Calculated properties

Formula & Symmetry & System & Functional & Remark & Substitutional energy [eV] \\
\hline
Mg4La2AuAg & Amm2 & Al substituting for Mg (next to 2 Ag, 1 Au, 5 La and 4 Mg), 1 in 16 & mBEEF & doubtful: it includes the strain energy of another functional's geometry & -0.2 \\
VWCr$_{2}$ & P4/mmm, no. 123 & zirconium-on-tungsten substitution, 1/8 substitution & GGA-PBEsol & - & 1.1 \\
FrRbMnF$_{5}$ & Pmmm, no. 47 & iron-on-manganese substitution, 1/4 substitution & r2SCAN+rVV10 & - & 1.1 \\
K$_{7}$NbAs$_{4}$ & Pmn2$_{1}$, no. 31 & strontium-on-potassium substitution (3-fold site), 1/14 substitution & r²SCAN & - & 0.0 \\
BaCoSe2O8 & R-3 & N substituting for O (4-fold site), 1 in 24 & HSE & - & 5.4 \\
BaMnCO$_{3}$F$_{2}$ & P6$_{3}$/m, no. 176 & nitrogen-on-oxygen substitution, 1/18 substitution & r2SCAN+rVV10 & - & 3.2 \\
half-Heusler MgNiSb & - & indium-on-magnesium substitution, 1/8 substitution & BLYP & doubtful: it includes the strain energy of another functional's geometry & 1.1 \\
potassium tantalate & Pm-3m, no. 221 & selenium-on-oxygen substitution, 1/24 substitution & vdW-DF2 & doubtful: it includes the strain energy of another functional's geometry & 5.8 \\
nickel tungstate & C2/m, no. 12 & antimony-on-nickel substitution (site 2 of 2), 1/4 substitution & r²SCAN & - & 2.8 \\
Ti$_{6}$Al$_{2}$N & Fm-3m, no. 225 & vanadium-on-titanium substitution, 1/24 substitution & GGA-PBEsol & - & 0.3 \\
Pd$_{5}$SnP & P4/mmm, no. 123 & antimony-on-tin substitution, 1/4 substitution & DFT-LDA & doubtful: it includes the strain energy of another functional's geometry & 0.7 \\
AgS$_{2}$ & Cc, no. 9 & arsenic-on-sulfur substitution (site 4 of 4), 1/24 substitution & GAM & doubtful: it includes the strain energy of another functional's geometry & 1.3 \\
Mn$_{2}$Fe$_{3}$Ni$_{3}$ & P4mm, no. 99 & copper-on-nickel substitution (next to 4 Fe, 4 Mn and 4 Ni), 1/12 substitution & PET-OMat-S (machine-learned potential) & - & 0.4 \\
WMn4Ru & F-43m & Mo substituting for W, 1 in 4 & GGA-PBEsol & - & 0.0 \\
SrRu$_{4}$Sb$_{12}$ & Im-3, no. 204 & germanium-on-antimony substitution, 1/24 substitution & MACE-MPA-0 (machine-learned potential) & - & 0.5 \\
ThCdNAs & R-3m, no. 166 & carbon-on-nitrogen substitution, 1/8 substitution & GGA-PBEsol & - & 3.8 \\
Cu3SbS4 & P-43m & Pt substituting for Cu, 1 in 12 & GGA-PBEsol & - & 1.1 \\
Ta$_{3}$Al & Pm-3n, no. 223 & niobium-on-tantalum substitution, 1/24 substitution & r2SCAN+rVV10 & doubtful: it includes the strain energy of another functional's geometry & -0.1 \\
Mg$_{3}$CdO$_{4}$ & Pmn2$_{1}$, no. 31 & gallium-on-cadmium substitution, 1/4 substitution & BEEF-vdW & doubtful: it includes the strain energy of another functional's geometry & -0.5 \\
BaRh$_{2}$Zn$_{2}$ & I4/mmm, no. 139 & cesium-on-barium substitution, 1/5 substitution & r2SCAN+SOC & doubtful: it includes the strain energy of another functional's geometry & 2.4 \\
tantalum disilicide & P3$_{2}$12, no. 153 & molybdenum-on-silicon substitution, 1/18 substitution & r²SCAN & - & 2.2 \\
Sc10Sb3As3 & P-62m & Ga substituting for As, 1 in 6 & DFT-LDA & doubtful: it includes the strain energy of another functional's geometry & 1.4 \\
tantalum tetratelluride & C2/c, no. 15 & zinc-on-tantalum substitution, 1/6 substitution & HSE & doubtful: it includes the strain energy of another functional's geometry & 1.8 \\
SrMgIn3 & I-4m2 & Ag substituting for In (5-fold site), 1 in 15 & SCAN+rVV10 & doubtful: it includes the strain energy of another functional's geometry & 0.1 \\
Sr$_{3}$Au$_{4}$Al$_{2}$ & C2/m, no. 12 & platinum-on-gold substitution (3-fold site), 1/12 substitution & OFR2 & doubtful: it includes the strain energy of another functional's geometry & -0.6 \\
Ba$_{3}$YSb$_{3}$ & C2/c, no. 15 & calcium-on-barium substitution (4-fold site), 1/12 substitution & SevenNet-l3i5+D3(BJ) (machine-learned potential) & - & 0.2 \\
HfTa$_{4}$VC$_{4}$ & P2/m, no. 10 & boron-on-carbon substitution (next to 2 Hf, 3 Ta and 1 V), 1/16 substitution & SevenNet-0 (machine-learned potential) & - & 0.6 \\
CaNi2Cu4 & I4/mmm & Au substituting for Ni, 1 in 8 & r²SCAN & - & -0.6 \\
Pd$_{4}$AuCu$_{3}$ & P4/mmm, no. 123 & nickel-on-copper substitution (site 2 of 3), 1/12 substitution & r²SCAN & - & 0.4 \\
SnSb3 & R-3m & Al substituting for Sb, 1 in 24 & HSE & - & 0.6 \\
G-phase MnAl$_{12}$ & - & silver-on-manganese substitution, 1/4 substitution & r2SCAN+rVV10 & doubtful & 2.0 \\
Y2Co2Zn & Immm & Pt substituting for Co, 1 in 12 & PET-OMat-S (machine-learned potential) & - & -1.9 \\